crystal  symmetry  theory  λ<sub>dip</sub> (reflectance) [nm]  dip reflectance [%]
Y3Si2  P4/mbm  r2SCAN  690  43
tetragonal Pt<sub>9</sub>Hf<sub>2</sub>Sc  P4/mmm, #123  r2SCAN  540  53
orthorhombic AlTi<sub>2</sub>Ge<sub>3</sub>  Amm2, #38  r2SCAN  400  49
Sr3YS4  Cmmm  r²SCAN+rVV10  690  2
monoclinic Au<sub>6</sub>HfSc  C2/m, #12  r2SCAN  470  40
tetragonal Ir<sub>5</sub>Hf<sub>4</sub>Mg  P4/mmm, #123  r2SCAN  510  38
orthorhombic Pt<sub>3</sub>PdW<sub>2</sub>  Pmm2, #25  r2SCAN  560  55
monoclinic AuSe<sub>2</sub>  P2<sub>1</sub>/m, #11  r2SCAN  740  43
rhombohedral Pt<sub>3</sub>Y<sub>4</sub>  R-3, #148  r2SCAN  400  34
Ti3NbPd  C2/m  r2SCAN  420  50
tetragonal ZnPd<sub>3</sub>Sr<sub>2</sub>As<sub>4</sub>  P-4m2, #115  r2SCAN  490  27
CaLa3Zn2  P4/mmm  r2SCAN  560  59